Calculated properties

B2GP-PLYP-D3(BJ)//ωB97X-D3(BJ) predicts that gaseous TaCl⁺ (quartet, cation of: tantalum monochloride) (remark: the doublet is spin-contaminated, so the true gap may differ much) has an electronic energy of the S = 1/2 state relative to the S = 3/2 state of 0.31 eV.

B2GP-PLYP-D3(BJ)//ωB97X-D3(BJ) gives gaseous FeI(CO)2 (name: dicarbonyliodoiron) an electronic energy of the S = 1/2 state relative to the S = 3/2 state of -0.01 eV.

r2SCAN-D4//ωB97X-D3(BJ) predicts that gaseous TaEt⁺ (quartet, rearranged, cation of: ethyltantalum) (remark: the doublet is spin-contaminated, so the true gap may differ much) has an electronic energy of the S = 1/2 state relative to the S = 3/2 state of 0.31 eV.

PBE0-D3(BJ)//ωB97X-D3(BJ) gives gaseous IrCl4 (name: iridium tetrachloride) an electronic energy of the S = 1/2 state relative to the S = 3/2 state of 0.29 eV.

B2GP-PLYP-D3(BJ)//ωB97X-D3(BJ) predicts that gaseous PdS⁺ (quartet, cation of: palladium monosulfide) (remark: the doublet is spin-contaminated, so the true gap may differ much) has an electronic energy of the S = 1/2 state relative to the S = 3/2 state of 0.27 eV.

r2SCAN-D4//ωB97X-D3(BJ) predicts that gaseous FeI2(CO)2⁻ (quartet, anion of: dicarbonyldiiodoiron) has an electronic energy of the S = 1/2 state relative to the S = 3/2 state of 0.02 eV.

B2GP-PLYP-D3(BJ)//ωB97X-D3(BJ) gives gaseous IrBr3⁺ (quartet, cation of: iridium tribromide) (remark: a ground state's spin is unsure) an electronic energy of the S = 1/2 state relative to the S = 3/2 state of -0.03 eV.

r2SCAN-D4//ωB97X-D3(BJ) predicts that gaseous ReOCl⁺ (quartet, cation of: chlorooxorhenium) (remark: the doublet is spin-contaminated, so the true gap may differ much) has an electronic energy of the S = 1/2 state relative to the S = 3/2 state of 0.39 eV.

B2GP-PLYP-D3(BJ)//ωB97X-D3(BJ) predicts that gaseous WCl2(NH2) (name: amidodichlorotungsten) (remark: the doublet is spin-contaminated, so the true gap may differ much) has an electronic energy of the S = 1/2 state relative to the S = 3/2 state of 0.43 eV.

ωB97M-V//ωB97X-D3(BJ) gives gaseous RhCl3⁻ (quartet, anion of: rhodium trichloride) (remark: a ground state's spin is unsure) an electronic energy of the S = 1/2 state relative to the S = 3/2 state of 0.05 eV.

ωB97M-V//ωB97X-D3(BJ) predicts that gaseous RhF2(NH2)⁺ (quartet, cation of: amidodifluororhodium) (remark: the doublet is spin-contaminated, so the true gap may differ much; a ground state's spin is unsure) has an electronic energy of the S = 1/2 state relative to the S = 3/2 state of 0.11 eV.

ωB97M-V//ωB97X-D3(BJ) gives gaseous MoCpF⁺ (quartet, cation of: (cyclopentadienyl)fluoromolybdenum) (remark: the doublet is spin-contaminated, so the true gap may differ much) an electronic energy of the S = 1/2 state relative to the S = 3/2 state of 0.21 eV.

PBE0-D3(BJ)//ωB97X-D3(BJ) predicts that gaseous Rh(EtCp)⁻ (quartet, anion of: (ethylcyclopentadienyl)rhodium) (remark: the doublet is spin-contaminated, so the true gap may differ much) has an electronic energy of the S = 1/2 state relative to the S = 3/2 state of 0.35 eV.

r2SCAN-D4//ωB97X-D3(BJ) predicts that gaseous Co(NH2)⁻ (quartet, anion of: amidocobalt) (remark: the doublet is spin-contaminated, so the true gap may differ much) has an electronic energy of the S = 1/2 state relative to the S = 3/2 state of 0.41 eV.

PBE0-D3(BJ)//ωB97X-D3(BJ) gives gaseous CoBr⁻ (quartet, anion of: cobalt monobromide) (remark: the doublet is spin-contaminated, so the true gap may differ much; a ground state's spin is unsure) an electronic energy of the S = 1/2 state relative to the S = 3/2 state of 0.39 eV.

B2GP-PLYP-D3(BJ)//ωB97X-D3(BJ) gives gaseous MoSF2⁻ (quartet, anion of: difluorosulfidomolybdenum) an electronic energy of the S = 1/2 state relative to the S = 3/2 state of 0.28 eV.

PBE0-D3(BJ)//ωB97X-D3(BJ) predicts that gaseous Co(tmeda) (name: (tetramethylethylenediamine)cobalt) (remark: the doublet is spin-contaminated, so the true gap may differ much; a ground state's spin is unsure) has an electronic energy of the S = 1/2 state relative to the S = 3/2 state of 0.21 eV.

PBE0-D3(BJ)//ωB97X-D3(BJ) predicts that gaseous Os(OH)2⁻ (quartet, anion of: dihydroxoosmium) (remark: the doublet is spin-contaminated, so the true gap may differ much) has an electronic energy of the S = 1/2 state relative to the S = 3/2 state of 0.43 eV.

r2SCAN-D4//ωB97X-D3(BJ) gives gaseous WOBr (name: bromooxotungsten) (remark: the doublet is spin-contaminated, so the true gap may differ much) an electronic energy of the S = 1/2 state relative to the S = 3/2 state of 0.38 eV.

r2SCAN-D4//ωB97X-D3(BJ) predicts that gaseous ReO(OMe)⁺ (quartet, cation of: methoxooxorhenium) (remark: the doublet is spin-contaminated, so the true gap may differ much) has an electronic energy of the S = 1/2 state relative to the S = 3/2 state of 0.45 eV.

B2GP-PLYP-D3(BJ)//ωB97X-D3(BJ) predicts that gaseous ZrI (name: zirconium monoiodide) (remark: the doublet is spin-contaminated, so the true gap may differ much; a ground state's spin is unsure) has an electronic energy of the S = 1/2 state relative to the S = 3/2 state of 0.15 eV.

B2GP-PLYP-D3(BJ)//ωB97X-D3(BJ) predicts that gaseous MoCl3(NMe2)⁻ (quartet, anion of: trichloro(dimethylamido)molybdenum) has an electronic energy of the S = 1/2 state relative to the S = 3/2 state of 0.52 eV.

B2GP-PLYP-D3(BJ)//ωB97X-D3(BJ) gives gaseous Mo(OMe)4⁻ (quartet, anion of: tetramethoxomolybdenum) (remark: a ground state's spin is unsure) an electronic energy of the S = 1/2 state relative to the S = 3/2 state of 0.16 eV.

B2GP-PLYP-D3(BJ)//ωB97X-D3(BJ) gives gaseous WCl3Br⁻ (quartet, anion of: bromotrichlorotungsten) (remark: the doublet is spin-contaminated, so the true gap may differ much) an electronic energy of the S = 1/2 state relative to the S = 3/2 state of 0.30 eV.

B2GP-PLYP-D3(BJ)//ωB97X-D3(BJ) predicts that gaseous NbFCl2⁻ (quartet, anion of: dichlorofluoroniobium) (remark: the doublet is spin-contaminated, so the true gap may differ much) has an electronic energy of the S = 1/2 state relative to the S = 3/2 state of 0.35 eV.

PBE0-D3(BJ)//ωB97X-D3(BJ) predicts that gaseous Ta(NMe2)⁺ (quartet, cation of: (dimethylamido)tantalum) (remark: the doublet is spin-contaminated, so the true gap may differ much; a ground state's spin is unsure) has an electronic energy of the S = 1/2 state relative to the S = 3/2 state of 0.30 eV.

B2GP-PLYP-D3(BJ)//ωB97X-D3(BJ) gives gaseous MoCp2(OH)2⁻ (quartet, rearranged, anion of: bis(cyclopentadienyl)dihydroxomolybdenum) (remark: a ground state's spin is unsure) an electronic energy of the S = 1/2 state relative to the S = 3/2 state of -0.12 eV.

ωB97M-V//ωB97X-D3(BJ) gives gaseous CoCp(PH3)⁺ (quartet, cation of: (cyclopentadienyl)(phosphine)cobalt) (remark: the doublet is spin-contaminated, so the true gap may differ much) an electronic energy of the S = 1/2 state relative to the S = 3/2 state of 0.42 eV.

B2GP-PLYP-D3(BJ)//ωB97X-D3(BJ) gives gaseous Ti(C5Me5) (name: (pentamethylcyclopentadienyl)titanium) (remark: the doublet is spin-contaminated, so the true gap may differ much; a ground state's spin is unsure) an electronic energy of the S = 1/2 state relative to the S = 3/2 state of 0.16 eV.

r2SCAN-D4//ωB97X-D3(BJ) predicts that gaseous FeF2(CO)2⁻ (quartet, anion of: dicarbonyldifluoroiron) (remark: a ground state's spin is unsure) has an electronic energy of the S = 1/2 state relative to the S = 3/2 state of -0.08 eV.

PBE0-D3(BJ)//ωB97X-D3(BJ) predicts that gaseous Ru(OAc)2⁺ (quartet, cation of: bis(acetato)ruthenium) has an electronic energy of the S = 1/2 state relative to the S = 3/2 state of 0.36 eV.

B2GP-PLYP-D3(BJ)//ωB97X-D3(BJ) gives gaseous Co(NH2)⁺ (quartet, cation of: amidocobalt) (remark: the doublet is spin-contaminated, so the true gap may differ much) an electronic energy of the S = 1/2 state relative to the S = 3/2 state of 0.30 eV.